First-principles data

- Cs2Fe4Sb3P (Amm2): PET-OMat-S (machine-learned potential) (remark: doubtful: the cell and its end members may not have kept one structure) excess enthalpy over a mechanical mixture of I4/mmm CsFe2P2 and I4/mmm CsFe2Sb2 38.38 meV atom⁻¹